{"compound": "bare Ru(0001) versus amorphous SiO2 with 4.1 OH per nm²", "system": "initial uptake of (1-ethyl-1,4-cyclohexadiene)(ethylbenzene)ruthenium after the inhibitor (dimethylamino)trimethylsilane (100 Pa; a full layer wherever it stays), precursor at 10 Pa", "method": "transition-state theory on rev-vdW-DF2//r2SCAN+rVV10 (no better than guessing on published processes)", "remark": "this method missed its lab check on sticking probabilities; first steps on ideal surfaces, not a film's selectivity; one patch of a glass that a learned potential made; the limits are for a further step that takes 1 s or no time; the reference surface relaxed to a lower form; the slab has a lower form; this approach missed its lab check on selectivity; uptake on Ru(0001) is rough; uptake on SiO2 is rough", "lower limit of the common logarithm of the Ru(0001)-to-SiO2 uptake-rate ratio at 150 °C": 14.7, "lower limit of the common logarithm of the Ru(0001)-to-SiO2 uptake-rate ratio at 250 °C": 12.3, "upper limit of log10(R_Ru(0001)/R_SiO2) for uptake at 150 °C": 19.0, "upper limit of log10(R_Ru(0001)/R_SiO2) for uptake at 250 °C": 15.7}